DFT results

formula, symmetry, measured, functional, result
Au7GeSr2, P-4m2, -, DFT (r2SCAN), formation energy -0.46 eV atom⁻¹
Co2FeHf4, R-3m, -, DFT (r2SCAN), average volume per atom 17.2 Å³ per atom
Ca2Ni3P4Ru, P-4m2, -, hybrid DFT (HSE06), maximum absolute local magnetic moment on Ni (atomic-sphere integration) 0.55 μB; maximum absolute local magnetic moment on Ru (atomic-sphere integration) 0.25 μB
IrLa4NSe2, P2/m, -, r2SCAN+rVV10, nearest-neighbour La–N distance 2.55 Å; nearest-neighbour La–Ir distance 2.72 Å; nearest-neighbour La–Se distance 3.06 Å
Ag3Au6Ga, P21/m, -, DFT (r2SCAN), formation energy -0.07 eV atom⁻¹
Ba3BiP, P21/c, -, r2SCAN+rVV10 shifted to the HSE06 gap, calculated offset of the absorption onset above the band gap 0.23 eV; threshold energy for direct absorption of 10 per micrometer 1.63 eV; α_dir(589 nm) 30 per μm; ideal solar cell efficiency for a 0.5 μm thick absorber with direct absorption only 26.7 %
Ni2P2Tb, I4/mmm, -, DFT (r2SCAN), D(EF) 0.31 per eV per atom
Ge2MgNiO6, C2/c, -, r2SCAN+U, mh* (∥ c) 1.8 m_0; hole mass along the b-axis 8.4 m_0
Br2C4Cs2N4Pt, C2/c, -, r2SCAN shifted to the HSE06 gap, threshold energy for direct absorption of 1 per micrometer 3.75 eV; calculated offset of the absorption onset above the band gap 0.23 eV; threshold energy for direct absorption of 10 per micrometer 4.47 eV; α_dir(589 nm) 0.00 per μm; ideal solar cell efficiency for a 0.5 μm thick absorber with direct absorption only 0.4 %
CrMnTiV, P4mm, -, DFT (r2SCAN), volume-normalized absorption cross section of a small nanosphere in water (400–700 nm) 9.6 μm²/μm³; volume-normalized absorption cross section of a small nanosphere in water (700–1350 nm) 6.1 μm²/μm³
Ca2Ga3La, Cmmm, -, DFT (r2SCAN), La 5d PDOS per atom integrated over occupied states 2.3; centre of gravity of the occupied La 5d states with respect to the Fermi energy -2.09 eV; La 4f PDOS per atom integrated over occupied states 0.2; centre of gravity of the occupied La 4f states with respect to the Fermi energy -1.07 eV; Ga 4s PDOS per atom integrated over occupied states 1.4; centre of gravity of the occupied Ga 4s states with respect to the Fermi energy -5.91 eV
Br6GaHfNa, P-31c, -, r2SCAN+rVV10, electron effective mass 1.00 m_0
AlGa4Ir5, P4/mmm, -, DFT (r2SCAN), L* 74; a* 1; b* (CIELAB color) 4; CIELAB chroma 4
ZnS, P3m1, "ZnS (wurtzite, P63mc): hole mass 0.6 m_e", DFT (r2SCAN), electron density-of-states effective mass 0.20 m_0; effective density of states in the conduction band at 300 K 2.3e+18 cm^-3; splitting between the lowest and second-lowest conduction bands 0.02 eV; hole effective mass mh* 1.2 m_0; hole density-of-states effective mass 2.0 m_0; 300 K effective density of valence-band states NV 7.2e+19 cm^-3
BeHV, Cmcm, -, DFT (r2SCAN), bare conduction-electron plasma energy Ep 2.46 eV; smallest principal Drude plasma energy ħω_p 2.08 eV; lowest bulk plasmon energy 21.56 eV; quasi-static Q_LSPR (−ε1/ε2) at 633 nm 0.13; solar absorptivity of the opaque material 42 %; visible light transmittance of a 10 nm film 23 %
N3RuSr3, P63/m, -, DFT (r2SCAN), logarithmic derivative of the magnetic moment with respect to volume 0.37; bulk modulus of elasticity 64.3 GPa
H2PoRa2, I4/mmm, -, r2SCAN+rVV10, mean Bader effective charge QB of Ra 1.42 e; mean Bader effective charge QB of H -0.74 e; mean Bader effective charge QB of Po -1.37 e
AgAuZr, P21/m, -, DFT (r2SCAN), average on-site plus induced spin moment μs per Zr 0.46 μB
Cs2NbNiS4, Fddd, -, r2SCAN+rVV10, net magnetization 0.00 μB/atom
Ca3Ga9In2, Immm, -, DFT (r2SCAN), average QTAIM atomic volume of Ca 14.7 Å^3; average QTAIM atomic volume of In 24.9 Å^3; average QTAIM atomic volume of Ga 22.3 Å^3
Cu2Ga3Zr, Cmmm, -, DFT (r2SCAN), formation energy -0.29 eV atom⁻¹
Zr3As, P42/n, -, DFT (r2SCAN), formation energy -0.83 eV atom⁻¹
Cl6TcTl2, Fm-3m, -, r2SCAN+rVV10 shifted to the HSE06 gap, threshold energy for direct absorption of 10 per micrometer 3.18 eV; α_dir(589 nm) 0.00 per μm; ideal solar cell efficiency for a 0.5 μm thick absorber with direct absorption only 2.7 %
F8GePb2, C2/m, -, hybrid DFT (HSE06), calculated electronic band gap 6.03 eV